* CoRh (No. 187), iron substitutional on cobalt, site fraction 1/18: r2SCAN (remark: doubtful: it includes the strain energy of another functional's geometry) ΔE_sub -0.12 eV
* Al₅GaAs₆ (No. 25), phosphorus substitutional on arsenic (site 1 of 4), site fraction 1/12: PBE ΔE_sub -0.21 eV
* CoPdSi₄ (No. 123), copper substitutional on palladium, site fraction 1/4: LAK (remark: doubtful: it includes the strain energy of another functional's geometry) ΔE_sub 1.05 eV
* ScInN2 (R-3m), O substituting for N, under +1.2% of biaxial strain in the (0001) plane ({111} on the underlying cubic axes), 1 in 14: PBEsol ΔE_sub -1.79 eV
* Ru₃Ta (No. 221), vanadium substitutional on tantalum, site fraction 1/8: PBEsol ΔE_sub 0.48 eV
* Ti3Sb (Pm-3n), In substituting for Sb, 1 in 8: SCAN (remark: doubtful: it includes the strain energy of another functional's geometry) ΔE_sub 0.88 eV
* Cd2SSe (P1), As substituting for S (site 1 of 3), 1 in 6: vdW-DF (remark: doubtful: it includes the strain energy of another functional's geometry) ΔE_sub 2.40 eV
* CSi₇ (No. 146), antimony substitutional on silicon (site 2 of 3), site fraction 1/28: RPBE (remark: doubtful: it includes the strain energy of another functional's geometry) ΔE_sub 1.77 eV